Simulation summary

Calculations on Y3CuSe6 [P-1] with r2SCAN+SOC yield a density of states within about 0.2 eV of the Fermi level of 0.183 states/eV per atom.

With LDA, we obtain for SnSbAs2 [R3m] a density of states within about 0.2 eV of the Fermi level of 0.426 states/eV per atom, a mean Fermi velocity of 8.156 10⁵ m/s, a shear modulus (Hill average) of 9.57 GPa, a Young's modulus (Hill average) of 26.84 GPa, an elastic constant C11 of 90.58 GPa and an elastic constant C12 of 44.41 GPa.

Calculations on TiPt2Al [P4/mmm] ((001)-plane biaxial strain: -2%) with WC yield a density of states within about 0.2 eV of the Fermi level of 0.565 states/eV per atom and a mean Fermi velocity of 4.136 10⁵ m/s.

Calculations on CaMgZnSi2 [I-4m2] (constrained to the CaAgZnSi2 lattice) with SCAN yield a density of states within about 0.2 eV of the Fermi level of 0.231 states/eV per atom.

With r2SCAN, we obtain for NbMo2S4 [C2/m] a density of states within about 0.2 eV of the Fermi level of 0.360 states/eV per atom.

Calculations on Hf2FeIr3 [Cmmm] (uniaxial strain ∥ [001]: +0.75%) with HSE06 yield a density of states within about 0.2 eV of the Fermi level of 0.328 states/eV per atom, a spin polarisation near the Fermi level of -29.98 % and a largest spin moment on one atom of 3.148 μB.

Calculations on Ti5Al2C3 [R-3m] with r2SCAN yield a density of states within about 0.2 eV of the Fermi level of 0.316 states/eV per atom.

Calculations on TiZr3SiGe [P-6m2] with r2SCAN yield a density of states within about 0.2 eV of the Fermi level of 0.261 states/eV per atom.